{"formula": "scandium-doped ZrO2 in the polar Pca2_1 phase, Sc on 12.5% of cation sites with compensating V_O on 3.12% of O sites", "case": "film orientation (001), biaxial strain +2%, one Zr28Sc4O62 SQS, switching path: uniform, via Pbcm, oxygen through the cation planes", "xc": "GGA-PBEsol", "remark": "not checked against measurements; the polar phase is strongly distorted", "switching barrier [meV per formula unit]": 167.2, "energy of the reversed state relative to the start, with the dopants left in place [meV per formula unit]": 10.7, "spontaneous polarization (half the charge switched along c) [μC/cm²]": 79.1}
{"formula": "orthorhombic (oIII, Pca2_1) ZrO2 with 1.56% of its oxygen sites left vacant without charge compensation", "case": "(001) film strained 0% biaxially, Zr32O63 model cell, uniform switching in which each polar layer turns spacer and each spacer turns polar", "xc": "HSE06 on r2SCAN+rVV10 geometries", "remark": "not checked against measurements", "switching barrier [meV per formula unit]": 41.3}
{"formula": "Al:ZrO2 (polar Pca2_1, 12.5% cation substitution, dopants clustered on adjacent sites, compensating vacancies on 3.12% of O sites)", "case": "stress-free Zr28Al4O62 supercell, uniform polarization switching with interchange of the polar and nonpolar layers", "xc": "GGA-PBEsol", "remark": "not checked against measurements", "switching barrier [meV per formula unit]": 34.9, "energy of the reversed state relative to the start, with the dopants left in place [meV per formula unit]": 27.9, "spontaneous polarization (half the charge switched along c) [μC/cm²]": 43.8}
{"formula": "wurtzite AlN with Zn on 16.7% of the cation sites and Zr on 16.7% of the cation sites", "case": "(0001) film at -1% biaxial strain, one quasi-random Al32Zn8Zr8N48 cell, lowest unconstrained path found for polarization reversal in 48 formula units", "xc": "LDA", "remark": "not checked against measurements", "switching barrier [meV per formula unit]": 76.2}
{"formula": "polar Pca2₁ phase of HfO2 with 6.25 cat.% Sc and 3.12 cat.% Mo", "case": "zero external stress, single Hf29Sc2MoO64 SQS cell, concerted ferroelectric switching by O migration across the cation layers via Pbcm", "xc": "r2SCAN+rVV10", "remark": "not checked against measurements", "switching barrier [meV per formula unit]": 161.4, "energy of the reversed state relative to the start, with the dopants left in place [meV per formula unit]": 1.9, "spontaneous polarization (half the charge switched along c) [μC/cm²]": 68.4}
{"formula": "o-ZrO2 (Pca2₁, polar)", "case": "(011) film, 0% biaxial strain, homogeneous switching via the tetragonal phase", "xc": "r2SCAN+rVV10", "remark": "not checked against measurements", "switching barrier [meV per formula unit]": 43.4, "spontaneous polarization (half the charge switched along c) [μC/cm²]": 53.7, "spontaneous polarization (normal to the film) [μC/cm²]": 37.9}
{"formula": "wurtzite Zn0.67Mg0.33O with Sc on 4.17% of the cation sites and compensating vacancies on 2.08% of the cation sites", "case": "stress-free, one quasi-random Zn29Mg16Sc2O48 cell, uniform polarization reversal through the layered hexagonal structure", "xc": "HSE06 on r2SCAN+rVV10 geometries", "remark": "not checked against measurements", "switching barrier [meV per formula unit]": 39.4}
{"formula": "wurtzite-structure ZnO with 8.33% of its cation sites occupied by Ca", "case": "(0001)-oriented film at 0% biaxial strain, single Zn44Ca4O48 special quasirandom structure, lowest unconstrained polarization-switching path found for 48 formula units", "xc": "HSE06 on r2SCAN+rVV10 geometries", "remark": "not checked against measurements", "switching barrier [meV per formula unit]": 50.6}
{"formula": "polar Pca2₁ phase of Hf0.5Zr0.5O2 with 6.25 cat.% Sc and 3.12 cat.% W", "case": "zero external stress, single Zr15Hf14Sc2WO64 SQS cell, concerted ferroelectric switching by O migration across the cation layers via Pbcm", "xc": "r2SCAN+rVV10", "remark": "not checked against measurements", "switching barrier [meV per formula unit]": 148.0, "energy of the reversed state relative to the start, with the dopants left in place [meV per formula unit]": 2.3, "spontaneous polarization (half the charge switched along c) [μC/cm²]": 67.9}
{"formula": "wurtzite AlN with Si on 4.17% of the cation sites and C on 4.17% of the anion sites", "case": "no applied stress, one quasirandom Al46Si2C2N46 supercell, lowest-energy route found for polarity inversion of 48 f.u., path unconstrained", "xc": "LDA", "remark": "not checked against measurements", "switching barrier [meV per formula unit]": 92.3}
{"formula": "Mg-Ti co-doped wurtzite GaN with 16.7% Mg and 16.7% Ti on the cation sites", "case": "ε = -2% (biaxial), (0001) film, Ga32Mg8Ti8N48 SQS supercell, collective wurtzite-to-wurtzite inversion via the layered-hexagonal geometry", "xc": "HSE06 on r2SCAN+rVV10 geometries", "remark": "not checked against measurements", "switching barrier [meV per formula unit]": 497.5}
{"formula": "HfO2 in the polar orthorhombic Pca2_1 structure with La replacing 3.12% and Y replacing 3.12% of the cations, charge-balanced by vacancies on 1.56% of the O sites", "case": "stress-free, single Hf30LaYO63 special quasirandom structure, collective polarization reversal through the nonpolar tetragonal intermediate", "xc": "LDA", "remark": "not checked against measurements; the tetragonal structure is distorted", "switching barrier [meV per formula unit]": 63.8, "energy of the reversed state relative to the start, with the dopants left in place [meV per formula unit]": 30.2, "spontaneous polarization (half the charge switched along c) [μC/cm²]": 51.2}